[transition-state theory on r2SCAN+rVV10 (no better than guessing on published processes)] clean TiN(100) slab versus an a-Si3N4 slab with mixed termination (4.3 NH2 + 4.3 NH per nm²), initial uptake of (cyclopentadienyl)tris(dimethylamido)zirconium with no inhibitor, under 10 Pa of precursor (remark: this method missed its lab check on sticking probabilities; first steps on ideal surfaces, not a film's selectivity; one patch of a glass that a learned potential made; the slab has a lower form; this approach missed its lab check on selectivity; uptake on TiN(100) may be too high): log10 of the uptake rate on TiN(100) over that on Si3N4 at 150 °C = 1.3, log10 of the uptake rate on TiN(100) over that on Si3N4 at 250 °C = 2.6, log10 of the uptake rate on TiN(100) over that on Si3N4 at 350 °C = 3.3